DFT results

Compound	System	Functional	Remark	Result
Si(100)-(2×1), with one Cl on each dimer atom	etch step (*Si)SiCl3 → *SiCl + SiCl2(g) (SiCl2 leaving; once the site has reacted with 2 HCl), 1.18 nm² cell	r2SCAN+rVV10	includes the strain of a crowded layer	r(Si-Cl) at the TS, bond formed 2.16 Å; r(Si-Cl) at the TS, bond broken 2.86 Å; r‡(Si-Si), bond cleaved in the reaction 2.89 Å; lower bound on ν‡, the imaginary frequency at the saddle point 75 cm^-1
hydroxylated α-quartz SiO₂(0001) (9.7 geminal silanols/nm²)	etch step (*O)SiF3 + Cl2(g) → *OCl + SiClF3(g) (Cl2 breaking the last Si-O back bond; once the site has reacted with 1 HF), cell area 1.44 nm²	r2SCAN+rVV10	-	Si-Cl distance at the transition state (a bond that the reaction forms) 3.28 Å; O-Cl distance at the transition state (a bond that the reaction forms) 1.95 Å; TS bond distance of the Cl–Cl bond cleaved in the reaction 2.26 Å; scissile Si–O bond length in the transition structure 2.50 Å